* the reaction CH3CH2I* → CH2CH2I* + H* on Mo(110) precovered with 1.1 PhMe per nm², 1.75 nm² cell: rev-vdW-DF2 (remark: this method missed its lab check on clean surfaces' barriers; an adsorbed state may be short-lived; the path may rise further; only an estimate, as no saddle converged; further bonds break past the saddle; the top lies below the separated reactants or products) Ea,rev (from separately adsorbed products) -0.01 eV